Computed values

Within r2SCAN+rVV10//rev-vdW-DF2, the reaction Ir(hfac)* + O* → Ir* + CF3C(O)2CHC(CF3)O* on Ir(111) (hfac: hexafluoroacetylacetonate) (remark: the same calculation in rev-vdW-DF2 missed its lab check; the saddle is only one stage's, and another may be higher; DFT didn't follow the whole path) is found to have a barrier height from the separately adsorbed reactants of 2.01 eV. the reaction SiN(CH3)2* + H* → HN(CH3)2* + Si* on Si-terminated C49-TiSi2(021) (axes a < c < b) was studied in rev-vdW-DF2 (remark: this method missed its lab check; the saddle is only one stage's, and another may be higher; DFT didn't follow the whole path), where its barrier height from the separately adsorbed reactants equals 1.26 eV.